Calculated properties

formula & case & theory & remark & result \\
\hline
α-cristobalite SiO₂(101) surface with 4.9 single silanol groups/nm² & reaction O-WF5* + HCOOH → O-WF4(O2CH)* + HF (co-reactant's ligand exchange; following O-H* + WF6 → O-WF5* + HF; the grafted W is bonded to one O of the surface), 1.63 nm² cell & r2SCAN+rVV10 & charges from the smooth valence density & Bader charge of the reacting W atom at the transition state 3.35 e; Bader charge of the reacting F atom at the transition state -0.80 e; Bader charge of the reacting H atom at the transition state 0.75 e \\
bare W(110) surface & reaction Ta(NMe2)5 → Ta(NMe2)4* + NMe2* (dissociative adsorption), 1.13 nm² cell & r2SCAN+rVV10 & other bonds change too & Bader charge of the reacting W atom at the transition state -0.03 e; Bader charge of the reacting Ta atom at the transition state 2.11 e; Bader charge of the reacting N atom at the transition state -1.18 e \\